When RhPdAs in Pnma (compare: mixture) is calculated with LDA against the same mixture, the formation energy with respect to competing phases (LDA) is -38 meV per atom.